Compound, Symmetry, Case, measured, Functional, Result
ordered Si0.5Ge0.5, P6_3mc, on the lattice of SiSn, -, GFN1-xTB (tight binding), compression modulus 62 GPa
B6N5P, P31m, -, -, PBEsol, a-axis length 4.614 Å; lattice parameter c 4.411 Å; ρ 3.388 g/cm^3; ⟨d_NN⟩ 1.611 Å
AlGa2InSe6, Cm, -, -, PBEsol, ρ 5.382 g/cm^3; ⟨d_NN⟩ 2.463 Å; a-axis length 16.51 Å; lattice parameter b 3.865 Å; lattice parameter c 7.462 Å; conventional-cell β 101.9 degrees
MnFe2CoNi8, C2/m, "+2% uniaxial strain along [100], other dimensions held", -, RPBE, magnetization M 1.32 μ_B/atom
Pt3NiGe2Si2, Pm, -, -, PBE, shortest Ni nearest-neighbour distance 2.383 Å; first-shell Ni bond distance (max.) 3.070 Å
ordered Sn0.5Si0.5O2, P2_1/c, at 7.5 GPa, -, HSE06, computed minimum direct energy gap 4.337 eV
MgCdZn2O4, P4mm, -, -, LDA, ρ 6.653 g/cm^3; ⟨d_NN⟩ 2.063 Å
β-NaFeO2-type magnesium silicon nitride, -, -, -, PBEsol, directional harmonic mean hole mass ⟨1/m_h*⟩⁻¹ 1.400 mₑ
Mn6O13Rb2, C2/m, -, -, PBE+U, "computed lowest unoccupied minus highest occupied band energy on the Brillouin-zone sampling grid (can exceed the band gap, 0 if smaller than 0.1 eV) 0.00 eV"
Ge2IrPt, Pmc2_1, -2.4% biaxial strain in the (010) plane, -, MACE-MPA-0 (machine-learned potential), volume 16.0 Å³ per atom
BeS2Sn, Cm, -, -, r2SCAN+rVV10, average electron effective mass 0.46 mₑ
cubic thorium oxide, -, -, static permittivity 18.9 (298 K), r2SCAN+D3(BJ)-ATM, static dielectric constant ε_0 20.2